praseodymium oxysulfide (Pr<sub>2</sub>O<sub>2</sub>S) (No. 164) | the free ion's multiplets | free f ion's effective moment at 300 K: 3.6 μB
cerium oxyselenide (Ce<sub>2</sub>O<sub>2</sub>Se) (No. 164) | the free ion's multiplets | free f ion's effective moment at 300 K: 2.6 μB